| Crystal | Space group | System | Method | Vacuum work function [eV] |
|---|---|---|---|---|
| magnesium rhodium beryllium boride (Mg2RhBeB5) | No. 55 | (011) surface | r2SCAN | 4.39 |